DFT results

Crystal	Space group	Case	Method	Remark	Result
Y3NiCu2Al3(10-10) surface	P-62m, hexagonal	18.0 Å thick film	DFT-LDA	-	workfunction 2.64 eV
Ta4Mn	I4/m, tetragonal	-	MACE-MPA-0 (machine-learned potential)	-	minimum optical phonon frequency ω_min at the Γ point (imaginary modes negative) 102.0 1/cm
YO2(010) surface	C2/m, monoclinic	7.4 Å thick film	vdW-DF2	doubtful: it includes the strain energy of another functional's geometry	surface energy per unit area 1.45 J/m2
MnPdP	P4/nmm, tetragonal	-	HSE06 hybrid DFT	-	net spin moment 0.83 μB/atom